DFT results

K₂LiCaBr₅ [Cmc2₁, orthorhombic]; r²SCAN with spin–orbit coupling; energy separation of the spin-split valence bands 0.00 meV; spin splitting Δ_CB 0.00 meV
HfPtAu [P4/mmm]; r2SCAN; CIELAB lightness L* 69; CIELAB a* -1; colour coordinate b* -8; CIELAB chroma C* 8
La₂MgZn₆ [P3̄m1, trigonal]; r2SCAN; reflectivity for light of wavelength 450 nm 64 %; reflectivity for light of wavelength 550 nm 63 %; reflectivity for light of wavelength 633 nm 65 %; reflectivity for light of wavelength 650 nm 66 %
Fr4NpF10 [I4/m]; r2SCAN; conduction-band density-of-states effective mass 23 mₑ; effective density of states in the conduction band at room temperature 2.8e+21 cm^-3; energy offset of the next same-spin conduction band 0.00 eV; energy distance to the bottom of the conduction band of opposite spin 0.79 eV; hole DOS mass m_dh 46 mₑ; valence band effective density of states N_v at room temperature 7.8e+21 cm^-3